Computed values

Task: estimate the rev-vdW-DF2 result for CCC/Ru(0001) (remark: this method missed its lab check).
Answer: formation energy relative to CH4(g) and H2(g) 4.31 eV

Q: What does DFT-r2SCAN give for V_Mo× in tetragonal molybdenum disilicide in I4/mmm, #139 (Δμi ≤ 0 and vacancy E_f ≥ 0 as the only bounds on the rich limits, no limits from other compounds) (remark: not checked against measurements; may not be converged with the cell's size)?
A: The formation energy under Mo-rich conditions is 3.99 eV and the formation energy under Si-rich conditions is 2.58 eV.

Task: estimate the r2SCAN+rVV10//rev-vdW-DF2 result for CH2C(CH)CCH/RuSi(110) (CsCl-type, Ru/Si-terminated) (remark: the same calculation in rev-vdW-DF2 missed its lab check).
Answer: formation energy relative to CH4(g) and H2(g) 7.10 eV

Task: estimate the optB88-vdW//rev-vdW-DF2 result for Mo(OH)F4/Mo(110) (remark: the same calculation in rev-vdW-DF2 missed its lab check).
Answer: formation energy taking Mo(s), HF(g), H2O(g) and H2(g) as the reference states -5.32 eV

Task: estimate the rev-vdW-DF2 result for Al(C2H5)F on Al/Co-terminated CoAl(110) (remark: this method missed its lab check).
Answer: formation energy taking Al(s), CH4(g), HF(g) and H2(g) as the reference states -1.61 eV

Task: estimate the RPBE//rev-vdW-DF2 result for Mo(N(CH3)2) adsorbed on Mo/N-terminated β-Mo2N(001) (remark: the same calculation in rev-vdW-DF2 missed its lab check).
Answer: formation energy taking Mo(s), CH4(g), NH3(g) and H2(g) as the reference states 3.60 eV

Q: What does HISS give for O_i in low-density a-InGaZnO4 (ρ = 5.53 g/cm³) (at a site where it rests at charge 0 as a peroxide ion, with O bonded to Zn at 1.89 Å, In at 2.10 Å, and O bonded to Ga at 1.88 Å, Zn at 2.13 Å, Fermi level at the conduction band minimum, against ½O2) (remark: a learned potential made the glass; not checked against measurements, and a related check on crystals missed; one site in one model; includes a lasting rearrangement of the glass)?
A: The formation energy in charge state -2 is -1.62 eV.

Task: estimate the DFT-r2SCAN result for molecular O2 trapped interstitially in an amorphous In/Ga/Zn oxide, In:Ga:Zn = 4:1:1 (cavity-adjacent position occupied in the 0 charge state by spin-triplet O2, both O atoms uncoordinated by metal, εF at the CBM, chemical potential taken from O2 gas) (remark: a learned potential made the glass; not checked against measurements, and a related check on crystals missed; without dispersion; one site in one model).
Answer: formation energy in charge state 0 0.80 eV, formation energy in charge state -1 0.52 eV and formation energy in charge state -2 -0.01 eV